Calculated properties

Crystal  Space group  System  Functional  Result
Pd3Se  P1, #1  neutral palladium vacancy (V_Pd) (9-fold site), Se-rich limit, 32-atom supercell  PBEsol  formation energy E_f 0.5 eV
Zr2SeTe3  Pm, #6  -  r2SCAN+D3(BJ)  ΔEf -1.2 eV/atom
WSTe  -  2D sheet  r2SCAN-L  calculated widest band gap in the vicinity of the Fermi level 1.342 eV; calculated E_gap (HOMO-LUMO) 1.342 eV
ZrRuCo2B  P4/mmm  neutral Ru-on-Co antisite, 30-atom cell  r²SCAN  mean density of states in a window of roughly ±0.4 eV centred on EF 0.338 states/eV per atom; spin polarization near the Fermi level -40.79 %; cell spin magnetic moment 6.985 Bohr magnetons; maximum spin magnetic moment on a single atom 0.918 Bohr magnetons